Compound, Symmetry, Case, Theory, Remark, Work function φ [eV]
yttrium copper manganese telluride YCuMnTe3, "Cmcm, #63", "isolated sheet, 1 monolayer", rVV10, doubtful, 4.57
Fe-Pd-Ni compound Fe4PdNi7, "P-1, #2", "(001) face, 12.3 Å thick layer", HSE06, -, 4.82
HfTaCN(11-20), "P3m1, #156", 6.2 Å thick layer, EV93, -, 3.45
MnCoNiSe3, -, sheet, r²SCAN+rVV10, doubtful, 5.18
ordered W0.5Mo0.5, -, "(100) thin film, thickness of about 8 Å, with substitution of the outermost Mo by Nb", PBEsol, -, 4.11
Zr-Nb-Ru compound ZrNbRu2, "Fm-3m, #225", "(110) face, 4.5 Å thick layer", TASK, -, 3.64
hafnium selenide Hf3Se, "Cmcm, #63", "(010) face, 10.2 Å thick layer", HSE06, -, 3.74
NiSnSb, Pmn21, "(110) surface, 8.7 Å film", PBEsol, -, 4.44
Y-Ag-Cu compound YAgCu, "I4mm, #107", "(110) face, 12.5 Å thick layer", r2SCAN, -, 3.52
Mn-Ir-Co-Al compound MnIrCoAl, "F-43m, #216", "(110) face, 10.3 Å thick layer", r2SCAN, -, 4.84
scandium rhodium selenide Sc7Rh2Se2, "Imm2, #44", "(010) face, 21.0 Å thick layer", HISS, -, 3.60
indium aluminum antimonide In2AlSb3, "Pmmn, #59", "(100) face, 10.0 Å thick layer", PBEsol, -, 4.25
yttrium gallium oxide Y4Ga2O, "I4/mmm, #139", "(100) face, 6.7 Å thick layer", r2SCAN, -, 2.84
Pd2AsTe(010), "P21/c, #14", 9.7 Å thick layer, HSE06, -, 5.04
W-Ir-In compound WIr2In, "P4/mmm, #123", "(110) face, 12.1 Å thick layer", r2SCAN, -, 4.65
titanium rhodium silicide TiRhSi, "Pnma, #62", "(100) face, 9.3 Å thick layer", r2SCAN, -, 3.37
zirconium germanide ZrGe3, -, "(001) thin film, thickness of about 10 Å, with substitution of the outermost Zr by Y", r2SCAN, -, 4.00
Hf-Zr-Co compound HfZr2Co3, "P-3m1, #164", "(10-10) face, 7.7 Å thick layer", r2SCAN, doubtful, 3.62
rhodium aluminum chloride RhAlCl6, -, "point defect Ni_Rh in a sheet, 1 in every 4 substituted", r2SCAN, -, 7.22
yttrium copper phosphide YCuP, -, "(11-20) thin film, ~8 Å thick, indexed on the ordered crystal's axes, outermost Cu replaced by Co", HSE06, doubtful, 3.67
niobium(IV) telluride, -, "point defect In_Nb in a sheet, 1 in every 12 substituted", vdW-DF3-opt2, -, 5.24
Ti6N2O(10-10), "P-31m, #162", 13.4 Å thick layer, r2SCAN, -, 3.13
RhPtGe, F-43m, "(110) surface, 4.1 Å film", LDA, -, 5.39
strontium aluminum hydride SrAl2H2, "P-3m1, #164", "(11-20) face, 13.5 Å thick layer", PBEsol, -, 3.79
Sc2SbSe(100), "Pnma, #62", 16.9 Å thick layer, optPBE-vdW, -, 4.32
Pt-Pd compound Pt3Pd, "P63/mmc, #194", "(0001) face, 9.3 Å thick layer", v2-sregTM, -, 5.62
Ba-Au-Ga compound BaAuGa, "P213, #198", "(001) face, 6.9 Å thick layer", r²SCAN+SOC, -, 2.82
Nb2CSb(11-20), "R-3m, #166", 6.5 Å thick layer, r2SCAN, -, 4.06
Hf-Pt-Pd compound Hf2Pt3Pd, "P4mm, #99", "(110) face, 9.7 Å thick layer", r2SCAN, -, 4.40
niobium cobalt phosphide NbCoP, "Pnma, #62", "(100) face, 12.1 Å thick layer", HSEsol, -, 4.79
titanium vanadium arsenide TiVAs, "P4/nmm, #129", "(100) face, 5.3 Å thick layer", PBEsol, -, 4.12
In-Au-Sn compound InAu3Sn3, "R-3, #148", "(0001) face, 11.9 Å thick layer", r2SCAN, -, 4.40